quartz (SiO2) in #154, oxygen–hafnium complex (O(i)–Hf(Si)), charge state -1, C1 symmetry | HSE06 at r2SCAN's lattice | bond length r(O–Si) in the defect centre: 1.787 Å